r2SCAN+U gives Hg3MoSe2F6 (P-1) a conduction-band density-of-states effective mass of 0.59 m₀, a Nc at 300 K of 1.1e+19 cm^-3, an energy distance to the next-lowest conduction band with the same spin orientation of 0.46 eV, a separation between the spin-up and spin-down conduction band minima of 0.02 eV, a mh* of 4.4 m₀ and a density of states effective mass of holes of 2.5 m₀.

r2SCAN predicts that Zn2MgCa2 (Cmmm, No. 65) has a real part of the dielectric constant at a wavelength of 633 nm of -9.3 and an optical dielectric constant (imaginary part, 633 nm) of 9.5.

r2SCAN gives Y5P4S (I4/m, No. 87) (remark: metallic, and in good metals electrons carry most of the heat) a Wiedemann–Franz estimate of κe at T = 300 K of 46 W m-1 K-1, a ratio of bulk to shear moduli (K/G) of 1.40, a P-wave velocity VP of 6.38 km s⁻¹, a transverse wave speed cT of 3.86 km s⁻¹, an average sound velocity of 4.27 km s⁻¹, a Debye temperature of 449 K and a minimum lattice thermal conductivity κ_min of 0.98 W m-1 K-1.

r2SCAN predicts that Ag3TeF7 (Cmc21, No. 36) has an average electron effective mass of 1.70 m₀.

r2SCAN gives ZnTi8Sb2 (C2/m, No. 12) a zinc electric field gradient (Vzz) of -1.14 ×10²¹ V/m², an electric field gradient asymmetry η at the zinc nucleus of 0.20, a Zn NQCC (absolute value) of 3.35 MHz, a highest nuclear quadrupole resonance frequency of zinc of 0.998 MHz, an antimony electric field gradient (Vzz) of 6.11 ×10²¹ V/m² and an electric field gradient asymmetry η at the antimony nucleus of 0.27.

r2SCAN shifted to the HSE06 gap gives PbLi2SiSeS3 (Cm, No. 8) a static index of refraction (electronic only) of 2.57, a high-frequency relative permittivity of 6.59, an optical constant n at 589 nm of 2.81, an optical birefringence (λ → ∞) of 0.126, a Δn at 589 nm of 0.196 and an Abbe number Vd of 7.1.

r2SCAN+rVV10 gives thallium carbonate (C2/m, No. 12) a ratio of bulk to shear moduli (K/G) of 2.52, a P-wave velocity VP of 2.25 km s⁻¹, a transverse wave speed cT of 1.14 km s⁻¹, an average sound velocity of 1.28 km s⁻¹, a Debye temperature of 148 K and a minimum lattice thermal conductivity κ_min of 0.38 W m-1 K-1.

r2SCAN+rVV10 predicts that AlSbO3 (R-3) has an average Bader charge of Al of 2.60 e, an average Bader charge of Sb of 1.91 e and an average Bader charge of O of -1.50 e.